Simulation summary

Compound  System  Method  Remark  Result
missing O atom with 2 H atoms added, near the boundary of amorphous ZrO2 on amorphous Al2O3  0.1 Å into the amorphous Al2O3 from interface 1  DFT-HSE06  one site in one model; this method missed its lab check  91Zr isotropic hyperfine interaction at the main spin-bearing atom, charge state -1 -103.3 MHz
missing O atom near the interface of amorphous ZrO2 with amorphous SiO2  1.3 Å into the amorphous ZrO2 from interface 2, at a site bonded to 3 Zr  DFT-HSE06  one site in one model; this method missed its lab check  91Zr isotropic hyperfine interaction at the main spin-bearing atom, charge state +1 -24.9 MHz